Calculated properties

Task: estimate the DFT (LDA) result for a 2D sheet of GeBi2S2Te2.
Answer: mean distance to the nearest neighbour 2.796 Å, height between the outermost atoms 10.29 Å, lattice constant a 4.069 Å and mean distance from the Bi site to its 3 nearest neighbours 2.726 Å

Q: What does DFT-r2SCAN give for Nb4RuAlC2 (P-3m1) (+2.25% shear strain between [0001] and [11-20])?
A: The mean distance to the nearest neighbour is 2.326 Å, the shortest distance from C to its first shell of neighbours is 2.172 Å and the longest distance from C to its first shell of neighbours is 2.190 Å.

Task: estimate the DFT-PBE result for tetragonal BaFCl (P4/nmm, no. 129) (cell parameters taken from BaFBr).
Answer: mean distance to the nearest neighbour 2.951 Å and mean distance from the Cl site to its 9 nearest neighbours 3.446 Å

Task: estimate the DFT-PBEsol result for tetragonal BaCaHf2O6 (P4/mmm, no. 123) (cell parameters taken from BaSrHf2O6).
Answer: mean distance to the nearest neighbour 2.219 Å and mean distance from the Ca site to its 12 nearest neighbours 2.877 Å

Task: estimate the PBE+D3(BJ) result for InGa3Te2Se2 (P3m1) (-4.5% biaxial strain in the (0001) plane, other dimensions held).
Answer: mean distance to the nearest neighbour 2.543 Å, shortest distance from Ga to its first shell of neighbours 2.429 Å and longest distance from Ga to its first shell of neighbours 2.606 Å

Task: estimate the DFT-PBE result for monoclinic TiPt2CoSi4 (Pm, no. 6) (uniaxial ε_[010] = +1.5%, ε_⊥ = 0).
Answer: mean distance to the nearest neighbour 2.414 Å, shortest distance from Co to its first shell of neighbours 2.337 Å and longest distance from Co to its first shell of neighbours 2.444 Å

Q: What does DFT-PBEsol give for trigonal ordered Mg0.5Zn0.5Te (P3m1, no. 156) ((11-20)-plane biaxial strain: +4.5%, cell clamped out of plane)?
A: The mean distance to the nearest neighbour is 2.746 Å, the shortest distance from Zn to its first shell of neighbours is 2.720 Å and the longest distance from Zn to its first shell of neighbours is 2.782 Å.

Task: estimate the DFT-r2SCAN result for orthorhombic Ba2SrTi3O9 (Cmmm, no. 65) (uniaxial ε_[100] = +1.6%, ε_⊥ = 0).
Answer: mean distance to the nearest neighbour 2.151 Å, shortest distance from O to its first shell of neighbours 1.984 Å and longest distance from O to its first shell of neighbours 2.024 Å